DFT results

DFT-r2SCAN run on FePdNi6 (P-6m2) finished: a-axis lattice constant = 5.047 angstrom, lattice parameter c = 4.104 angstrom
DFT-PBEsol run on ordered ZnS0.625Se0.375 (Pmm2), gallium replacing zinc (site 4 of 5), 1 in 16 finished: substitution energy E_sub = 1.50 eV
HISS run on SrYO (C2/m) finished: electronic density of states near the Fermi level (within about 0.4 eV) = 0.533 states/eV per atom
WC run on ordered Hf0.125Zr0.875N (P-6m2) finished: electronic density of states near the Fermi level (within about 0.4 eV) = 0.275 states/eV per atom